Calculated properties

Within r²SCAN, tetragonal GaPPt5 (P4/mmm, No. 123) (-4.5% strain along the [110] axis, no transverse cell relaxation) is found to have a density of states within about 0.2 eV of the Fermi energy of 0.173 states/eV per atom, a ΔE vs. the undeformed cell of 46.45 meV per atom and a longitudinal stress in uniaxial tension (+) or compression (−) of -23.86 GPa.
Within LDA+SOC, trigonal Ta2V (P-3m1, No. 164) (lattice fixed to that of VMo2) is found to have a density of states within about 0.2 eV of the Fermi energy of 1.370 states/eV per atom and a mean Fermi velocity ⟨vF⟩ of 3.256 10⁵ m/s.
orthorhombic AsB5N3P (Imm2, No. 44) was studied in HSE, where its a-axis length equals 2.850 Å, its b equals 2.860 Å, its c-axis length equals 20.18 Å, its ρ_calc equals 4.078 g/cc, its mean distance to the closest neighbouring atom equals 1.721 Å and its d_min(P–first shell) equals 1.844 Å.
monoclinic La6SSb3Se2 (C2/m, No. 12) was studied in MACE-MPA-0 (machine-learned potential), where its mean atomic volume equals 31.4 Å³ per atom.